w-AlN with 25% of the cation sites occupied by Mg and 25% by Hf (dopants in fully substituted c-axis columns), Al24Mg12Hf12N48 cell relaxed to zero stress, P reversal in 48 f.u., lowest-energy path obtained with no constraints imposed
functional: LDA
remark: not checked against measurements
polarization switching barrier: 21.5 meV per formula unit

bare Pt(111), surface Pt atom (bonded to 9 Pt, and to C of the adsorbate; 0.1 Å above the adsorbate-free surface's top heavy atom) beside the adsorbed product of the step OMe* → H2C=O* + H* (earlier: OMe is adsorbed alone), coverage 0.94 per nm²
functional: r2SCAN+rVV10
remark: the program warned about the relaxation's electronic state; the product may have lower forms
minimum Pt–Pt bond length: 2.74 angstrom
maximum Pt–Pt bond length: 2.91 angstrom
d(Pt–C_ads): 2.06 angstrom

surface reaction CH3CH2CH2CH2_ads → CH3CH2CH2CH_ads + H_ads on tetragonal MoSi2(110) terminated by both Mo and Si atoms
functional: RPBE//rev-vdW-DF2
remark: not checked against measurements
ΔE_rxn (species adsorbed separately): 0.19 eV

a free-standing (001) film of 6 cation layers cut from polar orthorhombic (Pca21) Hf0.5Zr0.5O2, polar axis c, Hf and Zr in alternate planes, 1×2 cell, with 2 × (OH⁻ added on the positive face and H⁺ added on the negative face), doped with 1 Mg for Hf and 1 O vacancy per 53 Å² cell, dopants in the middle layers
functional: LDA on r2SCAN+rVV10 geometries
remark: not checked against measurements; the doped film is only metastable; includes a rearrangement of a face; sensitive to the arrangement of H; its sign can depend on which middle layer the dopants took
doping-induced change in the vacuum level difference (positive polar surface minus negative polar surface): -0.40 eV

gaseous SiH2Et2, name: diethylsilane
functional: binary-encounter-Bethe (BEB) theory on G0W0 levels//ωB97X-D3(BJ)
remark: not checked against measurements
electron-impact TICS at 100 eV: 15.7 Å²
electron-impact TICS at 200 eV: 12.1 Å²
electron-impact TICS at 500 eV: 6.91 Å²
electron-impact TICS at 1000 eV: 4.14 Å²

AlAs (F-43m), Zn_Al at the Al core of the 90° Shockley partial dislocation, Burgers vector 1/6⟨112⟩, line along ⟨110⟩, glide plane (111), core structure: glide set, with the double-period reconstruction, one defect per 16.1 Å of line
functional: HSE06 on r2SCAN geometries
remark: not checked against measurements; includes the potential of a charged line, which depends on the cell
(+1/-1) transition level above the bulk valence band maximum for the defect at the dislocation core: 1.52 eV

C (Fd-3m), (Sn_C–O_C) defect complex, charge -1, C1 symmetry, local vibrational mode: the only one, mainly a stretch of C-O
functional: r²SCAN
kinetic energy fraction of the mode localized on a C neighbor at 1.29 Å from the defect O: 0.50
fractional contribution of the defect's oxygen atom to the kinetic energy of the mode: 0.41
angle of the mode eigenvector to a ⟨111⟩ axis at the defect's oxygen atom: 4 °

CH3COOH/ZrN(100) (clean surface), undissociated, 0.73 molecules/nm²
functional: r2SCAN+rVV10
remark: this method missed its lab check; at best metastable, as a reacted form is lower in r2SCAN+rVV10
adsorption energy E_ads (negative = exothermic): -1.76 eV

α-Al2O3 (R-3c), Ag on Al's site, net spin 1 μB at charge +1 and 2 μB at charge 0
functional: HSE
(+/0) charge transition level above the VBM: 1.39 eV
(+/0) charge transition level below the CBM: 6.72 eV

NiPr2⁻ formation from TeCl(NiPr2) by gas-phase DEA with loss of neutral TeCl
functional: ωB97M-V//ωB97X-D3(BJ)
remark: not checked against measurements
thermochemical threshold Eth(0 K): 1.22 eV

4H-SiC, (Cl_C–B_C) defect complex, 4H polytype, charge +1, spin 1/2, on the hexagonal site of C and the quasi-cubic site of C, about Cs symmetry, nucleus: Cl with 4 Si at 2.24 to 2.49 Å, part of the defect, 2.49 Å from the atom with the most spin
functional: DD-PBE0 on HSE06 geometries
CQ(³⁵Cl): 11.9 MHz
N↑ − N↓ in the atom's Voronoi cell: 0.016 electrons

a-In–Ga–Zn–O with cation ratio In:Ga:Zn = 2:1:1, O atom (bonded to 2 In and 2 Ga; 3.99 Å from the defect) at an O vacancy with one H 2.9 Å away (charge -1; as H on metal; the missing O was bonded to 2 In, 1 Ga and 1 Zn; the metals nearest to the vacant site are Ga at 1.6 Å, In at 1.9 Å, Zn at 2.3 Å, In at 2.3 Å and Zn at 3.0 Å)
functional: r²SCAN
remark: not checked against measurements; a learned potential made the glass; it may ionize in a larger cell; metals trap two of the electrons, and in HSE06 such forms are almost never as stable as charge +1; without the cell's charged background, about 0.2 eV higher per unit of positive charge; with the core hole its sign may differ
initial-state O 1s core-level shift (CLS) from the mean O binding energy in the defect-free film: 0.18 eV
initial-state chemical shift of the O 1s XPS binding energy from the same atom's defect-free value: 0.00 eV

one NO molecule on free-standing monolayer h-BN with a ten-atom hole (two fused rings) whose 8 rim atoms each carry one H, the relaxed defect's two sides differ, and one is called the upper
functional: r2SCAN+rVV10
remark: r2SCAN+rVV10 missed its lab check on the few such cases measured
energy at the translocation transition state relative to the isolated gas species and membrane: 0.055 eV
adsorption energy (in its physisorption well on the way out below, negative if bound): -0.170 eV
adsorption energy (in its physisorption well on the upper side on the way in, negative if bound): -0.158 eV
barrier to pass through the sheet from its deepest physisorption well: 0.225 eV

GaN, (Mn_Ga–Li_Ga) defect complex, Cs geometry, charge q = -1
functional: RPBE at r2SCAN's lattice
mean Li–N distance (defect Li to 3 N neighbours): 1.979 angstrom

CH3CHI on Br-precovered Mo(110) (5.3 Br/nm²), slab cell with a surface area of 1.12 nm²
functional: optB88-vdW//rev-vdW-DF2
remark: the same calculation in rev-vdW-DF2 missed its lab check on clean surfaces; an adsorbed state may be short-lived
energy of formation from CH4(g), HI(g) and H2(g): 2.97 eV

near-interface O vacancy in HfSiO4/Si(001), 1.2 Å into amorphous HfSiO4 from interface 2, the lower Si(001) face against HfSiO4, site bonded to 1 Hf + 1 Si
functional: TASK
remark: one site in one model; not converged with the cell's size; a lower structure may be missing; the same calculation in HSE06 missed its lab check
U_eff (q = +1): -0.42 eV

amorphous gallium-zinc oxide (2:1 Ga:Zn), H atom (neighbours Ga at 1.65 Å (which has 4 O), Zn at 1.68 Å (3 O); nearest O at 2.63 and 2.65 Å) at an O vacancy holding two H (charge +2; as one H on metal and a hydroxyl; the missing O was bonded to 2 Ga and 1 Zn; nearest metals Zn at 1.7 Å, Ga at 1.8 Å, Ga at 3.1 Å, Ga at 3.3 Å and Ga at 3.3 Å)
functional: r²SCAN
remark: such values missed their lab check, which had only other elements; a learned potential made the glass; includes a lasting rearrangement of the glass
C_Q (e²qQ/h) of ²H: 0.082 MHz
EFG tensor asymmetry: 0.28

H interstitial in amorphous In-Ti-O (In:Ti = 5:1)
functional: HSE06 (relaxed in HSE06)
remark: a learned potential made the glass; probably too shallow; leaves out levels buried in the valence band
scatter (standard deviation) over sites of the occupied Kohn-Sham level of H, q = -1: 0.17 eV

the reaction Al(C2H5)3* → Al(C2H5)2* + C2H5* on Al-terminated γ-TiAl(110) precovered with 6.6 C2H5 per nm², 1.37 nm² cell
functional: harmonic transition-state theory on optB88-vdW//rev-vdW-DF2
remark: the same calculation in rev-vdW-DF2 missed its lab check on clean surfaces' barriers; the barrier may be too high, as the path starts above the reactants' lowest state; the saddle has no imaginary mode on a rigid slab; the surface itself rearranges; the layer rearranges into a higher form than its reference, and a lower one may exist; may include a further rebuilding of the surface; may be too fast, as any rise to the separated fragments isn't counted
log10 of the reactive uptake coefficient at 300 °C, excluding site blocking by the layer: -31.7

an O vacancy near the interface of HfO2/SiO2 on Si0.75Ge0.25(001) strained to Si, 1.3 Å into the amorphous SiO2 from interface 1, the upper (001) face of Si0.75Ge0.25 against SiO2, at a site bonded to 2 Si
functional: TASK
remark: one site in one model; shallow levels aren't counted
stable charge from the valence band maximum to the conduction band minimum of Si0.75Ge0.25: 0.00 e

one Sr atom on free-standing monolayer 1T-TiS2 with one S vacancy in the upper face
functional: HSE06+rVV10 on r2SCAN+rVV10 geometries
remark: the same calculation in r2SCAN+rVV10 missed its lab check
binding energy at the most stable site, relative to the free atom (positive = bound): 4.40 eV
ETS (through-sheet penetration, free atom = 0): -1.37 eV
ΔE at the most stable site, relative to an adatom on the defect-free sheet: 0.02 eV
ΔETS for passing through the sheet (ref. adatom on pristine sheet): 3.05 eV

clean m-HfO2(-111), N atom (in C2H6N; bonded to 2 C, and to Hf of the surface) of the adsorbed product of the step Ta(NMe2)5 → Ta(NMe2)4* + NMe2*, adsorbed at an areal density of 0.76/nm²
functional: HSE06 ΔSCF on r2SCAN+rVV10 geometries
remark: not checked against measurements; the product may have lower forms
N 1s BE shift, ref. N bonded to 2 C and Ta in gaseous Ta(NMe2)5, averaged over 5 such atoms: -0.76 eV

near-interfacial O_i defect in an a-HfO2/a-InGaZnO4 stack, in the amorphous InGaZnO4 layer, 1.6 Å away from interface 1, 0 state bound to 1 In + 1 O + 1 Zn, -2 state to 1 Hf + 1 In + 1 Zn
functional: HSE
remark: one site in one model; a metastable level; includes a wider rearrangement of the stack; not converged with the cell's size; this method missed its lab check
Fermi level above the amorphous InGaZnO4 VBM at which charge states -1 and -2 have equal formation energy: 1.32 eV
E_CBM(a-InGaZnO4) − ε(-1/-2): 1.30 eV
Fermi level above the amorphous HfO2 VBM at which charge states -1 and -2 have equal formation energy: 1.07 eV
E_CBM(a-HfO2) − ε(-1/-2): 4.49 eV

the gas-phase oxidative addition Ir(Me-amd)(CO)2 + HI → IrH(Me-amd)I(CO)2, Me-amd: N,N'-dimethylacetamidinate
functional: transition-state theory with Eckart tunneling on PBE0-D3(BJ)//ωB97X-D3(BJ)
remark: the same calculation in ωB97M-V missed its lab check on rates; overstated, as the saddle lies below the reactants; may be far slower at low pressure
log₁₀[k∞(100 °C)/(cm³ molec⁻¹ s⁻¹)]: -12.2
log₁₀[k∞(200 °C)/(cm³ molec⁻¹ s⁻¹)]: -12.6
log₁₀[k∞(300 °C)/(cm³ molec⁻¹ s⁻¹)]: -12.8
log₁₀[k∞(400 °C)/(cm³ molec⁻¹ s⁻¹)]: -12.9